Simulation summary

We ran hybrid DFT (HSE06) on Sr4Mg5La [P4/mmm] and found that its calculated band gap is 0.00 eV. We ran PBEsol+D3(BJ) on a two-dimensional structure of orthorhombic InGaS₃ [Cmc2₁, orthorhombic] (1 layer) and found that its hole mass (harmonic mean over directions) is 0.755 m_e. When monoclinic Nb₂TaMo₂W₄ [C2/m, monoclinic] is calculated with HISS (remark: doubtful: it includes the strain energy of another functional's geometry), the energy of mixing from Nb2TaW6 and Nb2TaMo6 in the C2/m structure is -1.931 meV/atom. When the (100) face of monoclinic CoI₂O₆ [P2₁, monoclinic] (10.8 Å film) is calculated with r2SCAN+rVV10 (remark: doubtful: it includes the strain energy of another functional's geometry), the surface energy is 0.75 J/m². We ran hybrid DFT (HSE06) on a neutral missing O atom (VO) (site 2 of 3) in monoclinic CaMoSiO₅ [C2/c, monoclinic] (32-atom cell) (remark: doubtful) and found that its calculated widest gap near the Fermi level is 1.021 eV. When the (110) face of monoclinic W₅Ag₂ [C2/m, monoclinic] (4.4 Å film) is calculated with DFT-PBEsol, the surface energy is 2.85 J/m². When a Bi atom occupying a Se lattice site (BiSe) in famatinite-type Cu₃AsSe₄ (1 in 16) is calculated with DFT (r2SCAN), the density of states within about 0.4 eV of the Fermi level is 0.368 states/eV per atom. We ran DFT-PBEsol on tetragonal Hf₂MnAu₉ [P4/mmm, tetragonal] and found that its net magnetic moment is 0.37 μB per atom. When a Ga atom occupying a C lattice site (GaC) in tetragonal MnHgC₄N₄Se₄ [I-4, tetragonal] (1 in 8) is calculated with N12, the net spin moment of the cell is 7 μB and the largest spin moment on one atom is 4.167 μB. When the (11-20) surface of GdZnPO [R-3m] (5.8 Å film) is calculated with MACE-MPA-0 (machine-learned potential), the surface energy is 1.05 J/m². We ran r2SCAN+SOC on ScRh3B4 [P63/m] and found that its density of states within about 0.4 eV of the Fermi level is 0.172 states/eV per atom. We ran DFT (r2SCAN) on a neutral vanadium-on-Bi antisite (site 2 of 2) in triclinic Bi₄V₂O₁₁ [P-1, triclinic] (34-atom cell, from the pure elements) and found that its formation energy is -2.35 eV. When As substituting for Co (12-fold site) in Co2Al5 [P63/mmc] (1 in 8) is calculated with AM05, the density of states within about 0.4 eV of the Fermi level is 0.318 states/eV per atom. When the (100) surface of LaCuZnGa2 [I-4m2] (6.4 Å film) is calculated with DFT (r2SCAN), the surface energy is 1.34 J/m². We ran r2SCAN+D3(BJ)-ATM+SOC on a Si atom occupying a Ga lattice site (SiGa) in orthorhombic Sc₂Pt₂Ga [Immm, orthorhombic] (1 in 6) and found that its density of states within about 0.4 eV of the Fermi level is 0.618 states/eV per atom. We ran DFT-PBEsol on monoclinic CdSn₅Se₆ [C2/m, monoclinic] and found that its formation energy is -0.44 eV per atom. We ran DFT (r2SCAN) on cubic ordered W₀.₂₅Mo₀.₇₅ [Pm-3n, cubic] and found that its lattice constant a is 5.035 Å. When orthorhombic ZnGePAs [I2₁2₁2₁, orthorhombic] is calculated with hybrid DFT (HSE06), the calculated widest gap near the Fermi level is 1.665 eV and the calculated gap between filled and empty levels is 1.665 eV. We ran DFT (r2SCAN) on the (100) face of orthorhombic Ag₅Se₂S [Imm2, orthorhombic] (10.9 Å film) and found that its density of states within about 0.2 eV of the Fermi level is 0.496 states/eV per atom. When the (010) face of orthorhombic Mg₂FeGa₃ [Cmcm, orthorhombic] (8.5 Å film) is calculated with DFT (r2SCAN), the work function is 3.82 eV. We ran HSEsol on the (001) face of cubic Ta [Im-3m, cubic] (8.2 Å film) (remark: doubtful: it includes the strain energy of another functional's geometry) and found that its surface energy is 2.77 J/m². When Ta (bcc, Im-3m) is measured, the mean surface energy is 2.8 J/m². We ran hybrid DFT (HSE06) on a two-dimensional structure of ScOBr and found that its calculated widest gap near the Fermi level is 4.855 eV and its calculated gap between filled and empty levels is 4.855 eV. When a Ca atom occupying an Y lattice site (CaY) in hexagonal YScB₄ [P6/mmm, hexagonal] (1 in 9) is calculated with rev-vdW-DF2, the density of states within about 0.4 eV of the Fermi level is 0.312 states/eV per atom. When a Pb atom occupying an In lattice site (PbIn) (site 2 of 4) in monoclinic In₄NAs₃ [P2₁, monoclinic] (1 in 16) is calculated with hybrid DFT (HSE06), the substitution energy is 0.64 eV.